DFT results

1. Sr2GaP2O8F2 in P21/c, +1.5% biaxial strain in the (001) plane: DFT-r2SCAN longest Ga bond length in the first coordination shell 1.984 Å, ε_⊥ (normal to the (001) plane) -1.217 %
2. orthorhombic ordered Cr₂FeAl₀.₅Ga₀.₅ in Pmmn, No. 59: DFT-r2SCAN longest Ga bond length in the first coordination shell 2.857 Å